{"compound": "HfNb3Ru2Zn2", "space_group": "I4mm, tetragonal", "method": "PET-OMAD-S (machine-learned potential)", "polycrystalline shear modulus in the Voigt-Reuss-Hill approximation [GPa]": 46.48, "modulus of elasticity (Hill average) [GPa]": 127.0, "maximum zone-centre vibrational frequency of the computational cell [cm⁻¹]": 215.2, "Voigt-Reuss-Hill Poisson ratio ν_VRH": 0.367, "polycrystalline longitudinal elastic wave velocity v_l [km/s]": 4.644, "polycrystalline shear wave velocity [km/s]": 2.130}
{"compound": "chalcopyrite CdGeP2", "space_group": "I-42d", "method": "PBEsol", "polycrystalline shear modulus in the Voigt-Reuss-Hill approximation [GPa]": 36.97, "modulus of elasticity (Hill average) [GPa]": 94.99, "elastic tensor component C11 [GPa]": 109.5, "elastic tensor component C12 [GPa]": 55.70, "elastic tensor component C13 [GPa]": 58.11, "elastic tensor component C33 [GPa]": 98.96}
{"compound": "In2SiGeO6", "space_group": "P31m", "method": "MACE-MPA-0 (machine-learned potential)", "polycrystalline shear modulus in the Voigt-Reuss-Hill approximation [GPa]": 46.48, "modulus of elasticity (Hill average) [GPa]": 119.9, "maximum zone-centre vibrational frequency of the computational cell [cm⁻¹]": 810.9, "enthalpy of mixing ΔH_mix from the P-31m end members InGeO3 and InSiO3 [meV/atom]": -12.20, "Voigt-Reuss-Hill Poisson ratio ν_VRH": 0.290, "polycrystalline longitudinal elastic wave velocity v_l [km/s]": 5.713}
{"compound": "Cr2Pt4NiPd", "space_group": "I4/mmm", "method": "SevenNet-l3i5 (machine-learned potential)", "polycrystalline shear modulus in the Voigt-Reuss-Hill approximation [GPa]": 87.48, "modulus of elasticity (Hill average) [GPa]": 230.8, "maximum zone-centre vibrational frequency of the computational cell [cm⁻¹]": 244.8, "enthalpy of mixing ΔH_mix from the P4/mmm end members CrPt2Ni and CrPt2Pd [meV/atom]": 18.42, "Voigt-Reuss-Hill Poisson ratio ν_VRH": 0.319, "polycrystalline longitudinal elastic wave velocity v_l [km/s]": 4.658}
{"compound": "MoPdZr2", "space_group": "P4/mmm, tetragonal", "method": "MACE-MPA-0 (machine-learned potential)", "polycrystalline shear modulus in the Voigt-Reuss-Hill approximation [GPa]": 52.67, "modulus of elasticity (Hill average) [GPa]": 141.4, "elastic tensor component C11 [GPa]": 250.2, "elastic tensor component C12 [GPa]": 100.2, "elastic tensor component C13 [GPa]": 105.1, "elastic tensor component C33 [GPa]": 229.8}
{"compound": "Si5Sn", "space_group": "I-4m2, tetragonal", "method": "PBEsol", "polycrystalline shear modulus in the Voigt-Reuss-Hill approximation [GPa]": 50.49, "modulus of elasticity (Hill average) [GPa]": 125.5, "elastic tensor component C11 [GPa]": 155.7, "elastic tensor component C12 [GPa]": 33.40, "elastic tensor component C13 [GPa]": 55.38}
{"compound": "BiCu2LaO2S2", "space_group": "P4mm, tetragonal", "method": "r²SCAN", "polycrystalline shear modulus in the Voigt-Reuss-Hill approximation [GPa]": 36.25, "modulus of elasticity (Hill average) [GPa]": 95.68, "elastic tensor component C11 [GPa]": 172.4, "elastic tensor component C12 [GPa]": 56.29, "elastic tensor component C13 [GPa]": 60.92}
{"compound": "AuTaTi", "space_group": "P4/nmm, tetragonal", "method": "SevenNet-0 (machine-learned potential)", "polycrystalline shear modulus in the Voigt-Reuss-Hill approximation [GPa]": 22.03, "modulus of elasticity (Hill average) [GPa]": 63.09, "elastic tensor component C11 [GPa]": 165.0, "elastic tensor component C12 [GPa]": 149.7, "elastic tensor component C13 [GPa]": 141.4, "elastic tensor component C33 [GPa]": 208.6}
{"compound": "ordered In0.25Al0.75P0.5Sb0.5", "space_group": "P-4m2, tetragonal", "method": "PET-OMat-S (machine-learned potential)", "polycrystalline shear modulus in the Voigt-Reuss-Hill approximation [GPa]": 31.97, "modulus of elasticity (Hill average) [GPa]": 80.98, "elastic tensor component C11 [GPa]": 108.0, "elastic tensor component C12 [GPa]": 23.90, "elastic tensor component C13 [GPa]": 43.06, "elastic tensor component C33 [GPa]": 84.19}
{"compound": "BaRh", "space_group": "P63/mmc, hexagonal", "method": "MACE-MPA-0 (machine-learned potential)", "polycrystalline shear modulus in the Voigt-Reuss-Hill approximation [GPa]": 14.51, "modulus of elasticity (Hill average) [GPa]": 38.96, "elastic tensor component C11 [GPa]": 56.89, "elastic tensor component C12 [GPa]": 25.76, "elastic tensor component C13 [GPa]": 29.59, "elastic tensor component C33 [GPa]": 102.9}
{"compound": "GaGeKSSe3", "space_group": "P1, triclinic", "method": "PET-OMAD-S+D3(BJ) (machine-learned potential)", "polycrystalline shear modulus in the Voigt-Reuss-Hill approximation [GPa]": 9.56, "modulus of elasticity (Hill average) [GPa]": 24.78, "maximum zone-centre vibrational frequency of the computational cell [cm⁻¹]": 373.5, "enthalpy of mixing ΔH_mix from the I-4 end members KGaGeS4 and KGaGeSe4 [meV/atom]": 1.742, "Voigt-Reuss-Hill Poisson ratio ν_VRH": 0.296, "polycrystalline longitudinal elastic wave velocity v_l [km/s]": 2.843}
{"compound": "Ga2MgPt2Zn2", "space_group": "R-3m, rhombohedral", "method": "PET-MAD-S 1.6 (machine-learned potential)", "polycrystalline shear modulus in the Voigt-Reuss-Hill approximation [GPa]": 34.47, "modulus of elasticity (Hill average) [GPa]": 93.28, "elastic tensor component C11 [GPa]": 203.4, "elastic tensor component C12 [GPa]": 112.2, "elastic tensor component C13 [GPa]": 50.76, "elastic tensor component C33 [GPa]": 150.3}
{"compound": "ordered ZnS0.4Te0.6", "space_group": "Imm2, orthorhombic", "method": "PET-OMat-S+D3(BJ) (machine-learned potential)", "polycrystalline shear modulus in the Voigt-Reuss-Hill approximation [GPa]": 27.32, "modulus of elasticity (Hill average) [GPa]": 70.58, "Voigt-Reuss-Hill Poisson ratio ν_VRH": 0.292, "polycrystalline longitudinal elastic wave velocity v_l [km/s]": 4.200, "polycrystalline shear wave velocity [km/s]": 2.277, "Debye temperature from elastic constants [K]": 260.8}
{"compound": "BiGa2O8P", "space_group": "Cmmm, orthorhombic", "method": "PBEsol", "polycrystalline shear modulus in the Voigt-Reuss-Hill approximation [GPa]": 96.55, "modulus of elasticity (Hill average) [GPa]": 247.6, "Voigt-Reuss-Hill Poisson ratio ν_VRH": 0.282, "polycrystalline longitudinal elastic wave velocity v_l [km/s]": 6.775, "polycrystalline shear wave velocity [km/s]": 3.731, "Debye temperature from elastic constants [K]": 572.3}
{"compound": "MgBeZn4Te6", "space_group": "P3m1", "method": "PET-OMat-S (machine-learned potential)", "polycrystalline shear modulus in the Voigt-Reuss-Hill approximation [GPa]": 19.63, "modulus of elasticity (Hill average) [GPa]": 51.04, "elastic tensor component C11 [GPa]": 72.15, "elastic tensor component C12 [GPa]": 29.58, "elastic tensor component C13 [GPa]": 24.19, "elastic tensor component C33 [GPa]": 82.76}
{"compound": "AgHg2GaTe4", "space_group": "I-42m", "method": "PBEsol", "polycrystalline shear modulus in the Voigt-Reuss-Hill approximation [GPa]": 15.84, "modulus of elasticity (Hill average) [GPa]": 42.55, "elastic tensor component C11 [GPa]": 58.49, "elastic tensor component C12 [GPa]": 38.82, "elastic tensor component C13 [GPa]": 39.06, "elastic tensor component C33 [GPa]": 56.81}
{"compound": "BeZnHg4TeSe5", "space_group": "Cm", "method": "PBEsol", "polycrystalline shear modulus in the Voigt-Reuss-Hill approximation [GPa]": 18.77, "modulus of elasticity (Hill average) [GPa]": 50.46, "maximum zone-centre vibrational frequency of the computational cell [cm⁻¹]": 444.2, "enthalpy of mixing ΔH_mix from the Cm end members Be2Hg4TeSe5 and Zn2Hg4TeSe5 [meV/atom]": 8.049, "Voigt-Reuss-Hill Poisson ratio ν_VRH": 0.344, "polycrystalline longitudinal elastic wave velocity v_l [km/s]": 3.266}
{"compound": "CoLa2RhSi6", "space_group": "Amm2, orthorhombic", "method": "MACE-MPA-0 (machine-learned potential)", "polycrystalline shear modulus in the Voigt-Reuss-Hill approximation [GPa]": 63.16, "modulus of elasticity (Hill average) [GPa]": 162.1, "maximum zone-centre vibrational frequency of the computational cell [cm⁻¹]": 361.2, "enthalpy of mixing ΔH_mix from the I4mm end members LaCoSi3 and LaRhSi3 [meV/atom]": 1.141, "Voigt-Reuss-Hill Poisson ratio ν_VRH": 0.283, "polycrystalline longitudinal elastic wave velocity v_l [km/s]": 6.037}
{"compound": "MgTlSbCl6", "space_group": "P312", "method": "LDA", "remark": "doubtful: it relaxed to a cell whose proportions differ from the given one's by over 8%", "polycrystalline shear modulus in the Voigt-Reuss-Hill approximation [GPa]": 6.32, "modulus of elasticity (Hill average) [GPa]": 17.38, "elastic tensor component C11 [GPa]": 44.32, "elastic tensor component C12 [GPa]": 31.99, "elastic tensor component C13 [GPa]": 18.20, "elastic tensor component C33 [GPa]": 18.78}
{"compound": "ordered In0.25Al0.5Ga0.25As0.25Sb0.75", "space_group": "Pm, monoclinic", "method": "PET-MAD-S 1.6 (machine-learned potential)", "polycrystalline shear modulus in the Voigt-Reuss-Hill approximation [GPa]": 27.00, "modulus of elasticity (Hill average) [GPa]": 69.06, "maximum zone-centre vibrational frequency of the computational cell [cm⁻¹]": 326.9, "enthalpy of mixing ΔH_mix from the Pm end members InAl3AsSb3 and InGa3AsSb3 [meV/atom]": -9.512, "Voigt-Reuss-Hill Poisson ratio ν_VRH": 0.279, "Vickers hardness (empirical model) [GPa]": 4.078}
{"compound": "AlAu4Hf", "space_group": "Cmmm, orthorhombic", "method": "PET-MAD-S 1.6 (machine-learned potential)", "polycrystalline shear modulus in the Voigt-Reuss-Hill approximation [GPa]": 33.52, "modulus of elasticity (Hill average) [GPa]": 93.06, "Voigt-Reuss-Hill Poisson ratio ν_VRH": 0.388, "polycrystalline longitudinal elastic wave velocity v_l [km/s]": 3.419, "polycrystalline shear wave velocity [km/s]": 1.461, "Debye temperature from elastic constants [K]": 189.3}
{"compound": "Fe3Mn4Ni", "space_group": "P4/mmm, tetragonal", "method": "MACE-MPA-0 (machine-learned potential)", "polycrystalline shear modulus in the Voigt-Reuss-Hill approximation [GPa]": 76.47, "modulus of elasticity (Hill average) [GPa]": 189.9, "elastic tensor component C11 [GPa]": 163.7, "elastic tensor component C12 [GPa]": 94.80, "elastic tensor component C13 [GPa]": 104.8, "elastic tensor component C33 [GPa]": 166.0}
{"compound": "Cu5Pt3", "space_group": "R-3m, rhombohedral", "method": "EAM (force field)", "polycrystalline shear modulus in the Voigt-Reuss-Hill approximation [GPa]": 47.21, "modulus of elasticity (Hill average) [GPa]": 129.7, "elastic tensor component C11 [GPa]": 260.9, "elastic tensor component C12 [GPa]": 143.7, "elastic tensor component C13 [GPa]": 114.9, "elastic tensor component C33 [GPa]": 266.0}
{"compound": "LuNbSe4", "space_group": "C2/c, monoclinic", "method": "SevenNet-l3i5 (machine-learned potential)", "polycrystalline shear modulus in the Voigt-Reuss-Hill approximation [GPa]": 17.14, "modulus of elasticity (Hill average) [GPa]": 46.79, "Voigt-Reuss-Hill Poisson ratio ν_VRH": 0.365, "polycrystalline longitudinal elastic wave velocity v_l [km/s]": 3.491, "polycrystalline shear wave velocity [km/s]": 1.611, "Debye temperature from elastic constants [K]": 186.2}